Calculated properties

Calculations on HfPd8Sn2 (space group C2/m) with r²SCAN yield an interband ε2 at 0.5 eV of 95, an interband ε2 at 0.75 eV of 60, an interband ε2 at 1 eV of 38, an interband ε2 at 1.25 eV of 23, an interband ε2 at 1.5 eV of 20 and an interband ε2 at 2 eV of 20.

With r2SCAN+rVV10, we obtain for AsTe2 (space group C2/m) an interband ε2 at 0.5 eV of 25, an interband ε2 at 0.75 eV of 12, an interband ε2 at 1 eV of 12, an interband ε2 at 1.25 eV of 16, an interband ε2 at 1.5 eV of 22 and an interband ε2 at 2 eV of 36.

With r²SCAN, we obtain for Sr2Tc2Ge2N (space group C2/m, No. 12) an interband ε2 at 0.5 eV of 27, an interband ε2 at 0.75 eV of 18, an interband ε2 at 1 eV of 20, an interband ε2 at 1.25 eV of 17, an interband ε2 at 1.5 eV of 14 and an interband ε2 at 2 eV of 15.

With r²SCAN, we obtain for MgNi2P (space group Cmcm, No. 63) an interband ε2 at 3 eV of 8.6 and an interband ε2 at 5 eV of 6.4.

Calculations on YHf2Cu4Si4 (space group Immm) with r²SCAN yield an interband ε2 at 3 eV of 18 and an interband ε2 at 5 eV of 11.

With r2SCAN+rVV10, we obtain for Y4AgTe2Se (space group P2/m) an interband ε2 at 0.5 eV of 40, an interband ε2 at 0.75 eV of 30, an interband ε2 at 1 eV of 23, an interband ε2 at 1.25 eV of 15, an interband ε2 at 1.5 eV of 11 and an interband ε2 at 2 eV of 7.4.

Calculations on Sr4CuAg3 (space group Pmm2) with r²SCAN yield an interband ε2 at 3 eV of 3.8 and an interband ε2 at 5 eV of 2.0.

With r²SCAN, we obtain for Y3AgN (space group Imma, No. 74) an interband ε2 at 3 eV of 9.6 and an interband ε2 at 5 eV of 5.5.

With r²SCAN, we obtain for SrPt2Au3 (space group P6/mmm, No. 191) an interband ε2 at 0.5 eV of 8.8, an interband ε2 at 0.75 eV of 27, an interband ε2 at 1 eV of 39, an interband ε2 at 1.25 eV of 27, an interband ε2 at 1.5 eV of 22 and an interband ε2 at 2 eV of 13.

With r²SCAN, we obtain for Cu4Si (space group Imma) an interband ε2 at 3 eV of 12 and an interband ε2 at 5 eV of 7.1.

Calculations on Y5Cu3 (space group P4/mmm, No. 123) with r²SCAN yield an interband ε2 at 3 eV of 6.2 and an interband ε2 at 5 eV of 6.9.

Calculations on ZnAu2GeTe4 (space group I-42m, No. 121) with r2SCAN+rVV10 yield an interband ε2 at 0.5 eV of 17, an interband ε2 at 0.75 eV of 12, an interband ε2 at 1 eV of 11, an interband ε2 at 1.25 eV of 9.3, an interband ε2 at 1.5 eV of 6.1 and an interband ε2 at 2 eV of 5.0.

Calculations on Sr2SnBi4 (space group P-4m2, No. 115) with r2SCAN+rVV10 yield an interband ε2 at 3 eV of 14 and an interband ε2 at 5 eV of 5.9.

With r²SCAN, we obtain for Y3Pt2Zn9 (space group Immm, No. 71) an interband ε2 at 3 eV of 9.1 and an interband ε2 at 5 eV of 8.0.

With r²SCAN, we obtain for V4Cr3Fe (space group P4/mmm) an interband ε2 at 3 eV of 29 and an interband ε2 at 5 eV of 10.

With r²SCAN, we obtain for BiP2O6 (space group Cmcm) an interband ε2 at 0.5 eV of 0.01, an interband ε2 at 0.75 eV of 0.01, an interband ε2 at 1 eV of 0.01, an interband ε2 at 1.25 eV of 0.01, an interband ε2 at 1.5 eV of 0.01 and an interband ε2 at 2 eV of 0.02.

Calculations on Mg5Ir2AgIn2 (space group P4/mbm, No. 127) with r²SCAN yield an interband ε2 at 3 eV of 12 and an interband ε2 at 5 eV of 4.7.

With r²SCAN, we obtain for V2Rh9Cu (space group P4/mmm, No. 123) an interband ε2 at 0.5 eV of 110, an interband ε2 at 0.75 eV of 92, an interband ε2 at 1 eV of 91, an interband ε2 at 1.25 eV of 82, an interband ε2 at 1.5 eV of 72 and an interband ε2 at 2 eV of 48.

Calculations on Ca3InBi2N (space group Immm, No. 71) with r2SCAN+rVV10 yield an interband ε2 at 3 eV of 20 and an interband ε2 at 5 eV of 7.3.

With r²SCAN, we obtain for Er4Rh7Sb6 (space group Im-3m) an interband ε2 at 0.5 eV of 33, an interband ε2 at 0.75 eV of 39, an interband ε2 at 1 eV of 27, an interband ε2 at 1.25 eV of 26, an interband ε2 at 1.5 eV of 22 and an interband ε2 at 2 eV of 21.

With r²SCAN, we obtain for Sc4As2SeS (space group P2/m, No. 10) an interband ε2 at 3 eV of 7.7 and an interband ε2 at 5 eV of 8.5.

With r²SCAN, we obtain for HfTiInC (space group P-6m2, No. 187) an interband ε2 at 3 eV of 12 and an interband ε2 at 5 eV of 11.

With r²SCAN, we obtain for Sc2PS (space group R-3m, No. 166) an interband ε2 at 0.5 eV of 0.38, an interband ε2 at 0.75 eV of 6.9, an interband ε2 at 1 eV of 2.9, an interband ε2 at 1.25 eV of 1.7, an interband ε2 at 1.5 eV of 1.3 and an interband ε2 at 2 eV of 3.6.

Calculations on Fe5Co (space group P4/mmm, No. 123) with r²SCAN yield an interband ε2 at 3 eV of 16 and an interband ε2 at 5 eV of 5.7.